We ran HSE06-D3(BJ)//r²SCAN+rVV10 with a ωB97M-V cluster correction on the reaction (O)2SiHCl* + H2O → (O)2SiH(OH)* + HCl (co-reactant's ligand exchange; following O-H* + SiHCl3 → O-SiHCl2* + HCl and then O-H* + O-SiHCl2* → (O)2SiHCl* + HCl; the grafted Si is bonded to two O of the surface) on a-SiO2 (4.1 OH/nm²) (1.45 nm² cell) (remark: not checked against measurements; one patch of a glass that a learned potential made) and found that its adsorption energy E_ads of the reactant (negative = exothermic) is -0.54 eV, its reaction energy after byproduct desorption, relative to the separated reactants is -0.15 eV, its pre-desorption reaction energy E_rxn (vs. separated reactants) is -0.46 eV and its desorption energy of the gaseous byproduct is 0.30 eV.